Simulation summary

Calculations on Mn replacing Fe (MnFe) (site 2 of 3) in Fe3Pt4Ni in No. 51 (1 in every 12 substituted) with DFT (PBEsol) yield an energy of substitution of -0.04 eV.

With DFT-LDA, we obtain for Ti4C2SSe(11-20) in No. 187 (d_slab = 4.8 Å) a theoretical electronic band gap of 0.00 eV.

Calculations on As replacing Sn (AsSn) in Ti2SnN in No. 194 (1 in every 8 substituted) with DFT (PBEsol) yield a D(E) averaged from about 0.4 eV below to about 0.4 eV above EF of 0.651 states/eV per atom.

With vdW-DF3-opt2, we obtain for Au substituting for Be in NaLiBe2P2 in P-3m1 (1 in 8) (remark: doubtful: it includes the strain energy of another functional's geometry) an energy of substitution of 1.37 eV.

Calculations on Zr2N2O(010) in No. 12 (d_slab = 8.5 Å) with HSE06 hybrid DFT yield an electron affinity of 2.63 eV.

With HSE06 hybrid DFT, we obtain for Mn2IrAl(110) in No. 216 (d_slab = 4.1 Å) a theoretical electronic band gap of 0.00 eV.

Calculations on YTiGe in No. 139 with DFT (PBEsol) yield a D(E) averaged from about 0.2 eV below to about 0.2 eV above EF of 1.151 states/eV per atom, a degree of spin polarisation around EF of -15.82 % and a maximum spin magnetic moment on a single atom of 0.703 μ_B.

Calculations on a neutral Cu-on-Al antisite (CuAl) (next to 6 Al, 4 Cu and 2 Pt) in Pt3Cu2Al3 in No. 99 (supercell size: 32 atoms) with r2SCAN+SOC yield a D(E) averaged from about 0.4 eV below to about 0.4 eV above EF of 0.339 states/eV per atom.